* InGa4P5 (space group R3m), +2% uniaxial strain along [0001]: PBEsol volume per atom 21.4 Å^3/atom
* InTi$_{2}$C MAX phase, uniaxially strained by -0.75% along [0001]: PBEsol (remark: without LO-TO splitting) top zone-centre optical mode 651 cm^-1
* Pt$_{2}$Ru (space group C2/m): PBEsol+DMFT long-time d-shell moment in the paramagnet (maximum over sites) 0.287 μ_B, maximum equal-time d-shell moment 1.613 μ_B, quasiparticle mass renormalisation 1.158
* SnSi7C8 (space group P-4m2): WC (remark: doubtful: it includes the strain energy of another functional's geometry) enthalpy of formation -0.08 eV/atom
* GaIn$_{2}$LuN$_{4}$ (space group P3m1): r2SCAN (remark: without LO-TO splitting) top zone-centre optical mode 665 cm^-1
* Ni$_{2}$NbTa$_{3}$ (space group Fmm2): LDA D(E) averaged from about 0.4 eV below to about 0.4 eV above E$_{F}$ 0.976 states/eV per atom
* In$_{3}$PSb$_{2}$ (space group P3m1): rev-vdW-DF2 D(E) averaged from about 0.2 eV below to about 0.2 eV above E$_{F}$ 0.067 states/eV per atom
* Sn$_{4}$VTa$_{3}$ (space group Amm2): r²SCAN+SOC (remark: doubtful: it includes the strain energy of another functional's geometry) enthalpy of formation 0.06 eV/atom